Computed values

β-Al0.25In0.25Ga1.5O3/β-AlGaO3 on β-Ga2O3(−201) by a dielectric-dependent hybrid with spin–orbit coupling → conduction band offset (β-AlGaO3 relative to β-Al0.25In0.25Ga1.5O3) 0.700 eV, theoretical energy gap of β-Al0.25In0.25Ga1.5O3 5.05 eV, theoretical energy gap of β-AlGaO3 6.05 eV
junction between InGaAs (81.25% In) and AlAsSb (87.5% Sb) on a (001) In0.75Al0.25As substrate by HSE06 with spin–orbit coupling → conduction band offset (AlAs0.125Sb0.875 relative to In0.8125Ga0.1875As) 1.16 eV, valence band offset (In0.8125Ga0.1875As relative to AlAs0.125Sb0.875) -0.234 eV, theoretical energy gap of In0.8125Ga0.1875As 0.406 eV, theoretical energy gap of AlAs0.125Sb0.875 1.33 eV
junction between Ge and Si0.0625Ge0.8125Sn0.125 on a (001) Ge substrate by HSE06 with spin–orbit coupling → conduction band offset (Si0.0625Ge0.8125Sn0.125 relative to Ge) -0.0367 eV, valence band offset (Ge relative to Si0.0625Ge0.8125Sn0.125) -0.193 eV, theoretical energy gap of Ge 0.716 eV, theoretical energy gap of Si0.0625Ge0.8125Sn0.125 0.486 eV
β-Al0.25In0.25Ga1.5O3/β-Al1.25In0.25Ga0.5O3 on β-Al0.25In0.25Ga1.5O3(001) by a dielectric-dependent hybrid with spin–orbit coupling → conduction band offset (β-Al1.25In0.25Ga0.5O3 relative to β-Al0.25In0.25Ga1.5O3) 0.620 eV, theoretical energy gap of β-Al0.25In0.25Ga1.5O3 4.93 eV, theoretical energy gap of β-Al1.25In0.25Ga0.5O3 5.82 eV
junction between InGaAs (50% In) and AlAs on a (001) In0.25Al0.75As substrate by HSE06 with spin–orbit coupling → conduction band offset (AlAs relative to In0.5Ga0.5As) 0.521 eV, valence band offset (In0.5Ga0.5As relative to AlAs) 0.576 eV, theoretical energy gap of In0.5Ga0.5As 0.727 eV, theoretical energy gap of AlAs 1.82 eV
junction between Al0.125Ga0.875As0.625Sb0.375 and InAlAs (43.75% In) on a (001) InP substrate by HSE06 with spin–orbit coupling → conduction band offset (In0.4375Al0.5625As relative to Al0.125Ga0.875As0.625Sb0.375) 0.107 eV, valence band offset (Al0.125Ga0.875As0.625Sb0.375 relative to In0.4375Al0.5625As) 0.613 eV, theoretical energy gap of Al0.125Ga0.875As0.625Sb0.375 0.809 eV, theoretical energy gap of In0.4375Al0.5625As 1.53 eV
junction between Sr0.5Ca0.5SnO3 and AgTaO3 on a (001) SrTiO3 substrate by a dielectric-dependent hybrid with spin–orbit coupling (remark: this method failed a lab check: barrier for electrons) → conduction band offset (AgTaO3 relative to Sr0.5Ca0.5SnO3) -0.420 eV
junction between β-(Al0.125Ga0.875)2O3 and β-(Al0.625Ga0.375)2O3 on a (001) β-AlGaO3 substrate by a dielectric-dependent hybrid with spin–orbit coupling → conduction band offset (β-(Al0.625Ga0.375)2O3 relative to β-(Al0.125Ga0.875)2O3) 1.01 eV, theoretical energy gap of β-(Al0.125Ga0.875)2O3 5.45 eV, theoretical energy gap of β-(Al0.625Ga0.375)2O3 6.64 eV
junction between PbSnO3 and AgTaO3 on a (001) KNb0.5Sb0.5O3 substrate by a dielectric-dependent hybrid with spin–orbit coupling (remark: this method failed a lab check: barrier for electrons) → conduction band offset (AgTaO3 relative to PbSnO3) 0.154 eV
junction between GaAsSb (50% Sb) and AlAs on a (110) In0.012Al0.988As substrate by HSE06 with spin–orbit coupling → conduction band offset (AlAs relative to GaAs0.5Sb0.5) 0.0540 eV, valence band offset (GaAs0.5Sb0.5 relative to AlAs) 1.24 eV, theoretical energy gap of GaAs0.5Sb0.5 0.701 eV, theoretical energy gap of AlAs 1.99 eV
junction between InGaAs (62.5% In) and AlAsSb (56.25% Sb) on a (001) InP substrate by HSE06 with spin–orbit coupling → conduction band offset (AlAs0.4375Sb0.5625 relative to In0.625Ga0.375As) 0.974 eV, valence band offset (In0.625Ga0.375As relative to AlAs0.4375Sb0.5625) -0.0304 eV, theoretical energy gap of In0.625Ga0.375As 0.536 eV, theoretical energy gap of AlAs0.4375Sb0.5625 1.48 eV
junction between InGaAs (50% In) and Al0.625Ga0.375As0.5Sb0.5 on a (001) InP substrate by HSE06 with spin–orbit coupling → conduction band offset (Al0.625Ga0.375As0.5Sb0.5 relative to In0.5Ga0.5As) 0.998 eV, valence band offset (In0.5Ga0.5As relative to Al0.625Ga0.375As0.5Sb0.5) -0.0926 eV, theoretical energy gap of In0.5Ga0.5As 0.652 eV, theoretical energy gap of Al0.625Ga0.375As0.5Sb0.5 1.56 eV
junction between CdTe and ZnTe on a (001) Zn0.5Cd0.5Te substrate by HSE06 with spin–orbit coupling → conduction band offset (ZnTe relative to CdTe) 0.504 eV, valence band offset (CdTe relative to ZnTe) -0.0161 eV, theoretical energy gap of CdTe 1.22 eV, theoretical energy gap of ZnTe 1.71 eV; vs experimental value: the interface of ZnTe with CdTe: valence band offset 0.1 eV (in size)
junction between GaAsSb (68.75% Sb) and In0.1875Al0.6875Ga0.125As on a (001) In0.25Ga0.75As substrate by HSE06 with spin–orbit coupling → conduction band offset (In0.1875Al0.6875Ga0.125As relative to GaAs0.3125Sb0.6875) 0.0609 eV, valence band offset (GaAs0.3125Sb0.6875 relative to In0.1875Al0.6875Ga0.125As) 1.13 eV, theoretical energy gap of GaAs0.3125Sb0.6875 0.727 eV, theoretical energy gap of In0.1875Al0.6875Ga0.125As 1.91 eV
junction between InGaAs (75% In) and InAlAs (25% In) on a (001) In0.25Al0.75As substrate by HSE06 with spin–orbit coupling → conduction band offset (In0.25Al0.75As relative to In0.75Ga0.25As) 0.923 eV, valence band offset (In0.75Ga0.25As relative to In0.25Al0.75As) 0.538 eV, theoretical energy gap of In0.75Ga0.25As 0.468 eV, theoretical energy gap of In0.25Al0.75As 1.93 eV
junction between AlAsSb (75% Sb) and HgZnTe (37.5% Hg) on a (110) GaSb substrate by HSE06 with spin–orbit coupling (remark: this method failed a lab check: barrier for electrons) → conduction band offset (Hg0.375Zn0.625Te relative to AlAs0.25Sb0.75) -0.373 eV
In0.0625Ga0.9375As0.6875P0.3125/In0.5Ga0.5As0.125P0.875 on GaAs(001) by HSE06 with spin–orbit coupling → conduction band offset (In0.5Ga0.5As0.125P0.875 relative to In0.0625Ga0.9375As0.6875P0.3125) 0.0363 eV, valence band offset (In0.0625Ga0.9375As0.6875P0.3125 relative to In0.5Ga0.5As0.125P0.875) 0.272 eV, theoretical energy gap of In0.0625Ga0.9375As0.6875P0.3125 1.47 eV, theoretical energy gap of In0.5Ga0.5As0.125P0.875 1.78 eV
junction between ZnCdSe (25% Zn) and MgSeTe (25% Te) on a (001) Zn0.125Cd0.875Se substrate by HSE06 with spin–orbit coupling → conduction band offset (MgSe0.75Te0.25 relative to Zn0.25Cd0.75Se) 1.14 eV, valence band offset (Zn0.25Cd0.75Se relative to MgSe0.75Te0.25) 0.303 eV, theoretical energy gap of Zn0.25Cd0.75Se 1.49 eV, theoretical energy gap of MgSe0.75Te0.25 2.94 eV
In0.5625Ga0.4375As0.9375P0.0625/In0.3125Al0.6875As on InP(001) by HSE06 with spin–orbit coupling → conduction band offset (In0.3125Al0.6875As relative to In0.5625Ga0.4375As0.9375P0.0625) 0.782 eV, valence band offset (In0.5625Ga0.4375As0.9375P0.0625 relative to In0.3125Al0.6875As) 0.268 eV, theoretical energy gap of In0.5625Ga0.4375As0.9375P0.0625 0.659 eV, theoretical energy gap of In0.3125Al0.6875As 1.71 eV
ZnTe/MgSe on CdSe0.875Te0.125(001) by HSE06 with spin–orbit coupling → conduction band offset (MgSe relative to ZnTe) -0.181 eV, valence band offset (ZnTe relative to MgSe) 1.59 eV, theoretical energy gap of ZnTe 1.89 eV, theoretical energy gap of MgSe 3.30 eV
ZnTe/GaSb on GaSb(110) by HSE06 with spin–orbit coupling (remark: this method failed a lab check: barrier for electrons) → conduction band offset (GaSb relative to ZnTe) -0.578 eV; vs experimental value: the interface of GaSb with ZnTe: conduction band offset 1.25 eV (in size, crystalline ZnTe on GaSb(110), photoemission)
junction between GaAsSb (50% Sb) and InAlAs (50% In) on a (001) InP substrate by HSE06 with spin–orbit coupling → conduction band offset (In0.5Al0.5As relative to GaAs0.5Sb0.5) 0.0223 eV, valence band offset (GaAs0.5Sb0.5 relative to In0.5Al0.5As) 0.666 eV, theoretical energy gap of GaAs0.5Sb0.5 0.741 eV, theoretical energy gap of In0.5Al0.5As 1.43 eV
junction between AgNbO3 and CaSn0.5Ge0.5O3 on a (001) CaSn0.5Ge0.5O3 substrate by a dielectric-dependent hybrid with spin–orbit coupling (remark: this method failed a lab check: barrier for electrons) → conduction band offset (CaSn0.5Ge0.5O3 relative to AgNbO3) 1.30 eV
junction between In0.625Al0.1875Ga0.1875As and In0.5Al0.5As0.75P0.25 on a (001) InP substrate by HSE06 with spin–orbit coupling → conduction band offset (In0.5Al0.5As0.75P0.25 relative to In0.625Al0.1875Ga0.1875As) 0.490 eV, valence band offset (In0.625Al0.1875Ga0.1875As relative to In0.5Al0.5As0.75P0.25) 0.242 eV, theoretical energy gap of In0.625Al0.1875Ga0.1875As 0.856 eV, theoretical energy gap of In0.5Al0.5As0.75P0.25 1.59 eV